Simulation summary

| Crystal | Method | Acceptor depth [eV] | Dopant chemical potential relative to saturation [eV] |
|---|---|---|---|
| CuGaSe2 doped to 10^16 cm⁻³ with beryllium and prepared at a growth temperature of 950 °C, a copper share of 1 and an anion share of 0.62 | r2SCAN | 0.0408 | -1.30 |